Calculated properties

Q: What does r²SCAN give for Ca₂Ge₂Bi in P4/mbm?
A: The formation energy is -0.65 eV per atom.

Task: estimate the r²SCAN result for Sr₅AuBi₃ in P6₃/mcm.
Answer: formation energy -1.09 eV per atom

Q: What does r2SCAN+D4 give for S2O2Cl5 in R3 (no spin)?
A: The formation energy is -0.49 eV per atom.

Q: What does r²SCAN give for GdHg₃In₄ in I4/mmm?
A: The magnetic moment per atom is 0.00 μ_B/atom.